Crystal, Space group, System, Theory, Remark, Result
Al4CO4, Cmc2_1, H(i), hybrid DFT (HSE06), -, charge-state transition level (+1/-1) referenced to the VBM 3.60 eV; charge-state transition level (+1/-1) under the CBM 1.59 eV
Rb4Th2P6Se18, P-1, "V(Rb), 2i site at (0.3, 0.83, 0.65)", r2SCAN+rVV10 with HSE06 band edges, further charges may be stable, charge-state transition level (0/-1) referenced to the VBM 0.61 eV; charge-state transition level (0/-1) under the CBM 1.73 eV
PbFCl-type NdSF, -, F(S), hybrid DFT (HSE06), further charges may be stable; 4f levels left out, charge-state transition level (+1/0) referenced to the VBM 2.13 eV; charge-state transition level (+1/0) under the CBM 0.02 eV
MoO3, P6_3/m, Li(i), r2SCAN with HSE06 band edges, further charges may be stable, charge-state transition level (+1/0) referenced to the VBM 3.48 eV; charge-state transition level (+1/0) under the CBM 0.84 eV
alpha-quartz SiO2, P3_221, Sn(Si), r2SCAN with HSE06 band edges, -, charge-state transition level (0/-1) referenced to the VBM 6.09 eV; charge-state transition level (0/-1) under the CBM 1.68 eV; charge-state transition level (-1/-2) referenced to the VBM 6.26 eV; charge-state transition level (-1/-2) under the CBM 1.52 eV
MgGeN2, Cm, H(i), DD-RSH-CAM, -, charge-state transition level (+1/-1) referenced to the VBM 3.01 eV; charge-state transition level (+1/-1) under the CBM 0.38 eV
sinoite (Si2N2O), -, F(O)-V(N) pair, hybrid DFT (HSE06), F_O–v_N can rearrange into a lower defect, charge-state transition level (-1/-2) referenced to the VBM 4.92 eV; charge-state transition level (-1/-2) under the CBM 1.69 eV
topaz-type Al2GeO4F2, -, Mg(Al), hybrid DFT (HSE06), further charges may be stable, charge-state transition level (0/-1) referenced to the VBM 0.96 eV; charge-state transition level (0/-1) under the CBM 5.51 eV